amorphous SiO₂ surface with 4.1 OH groups per nm², band of the bend of OH bonded to Si (the 3rd highest in wavenumber of 3 such; one mode per cell) at the reacting site after the step O-H* + Hf(NEtMe)4 → O-Hf(NEtMe)3* + HNEtMe, cell area 1.5 nm² / r2SCAN+rVV10 (remark: one small patch, and a learned potential made the glass; the product may have lower forms) / contribution of the assigned motion to the band 54 %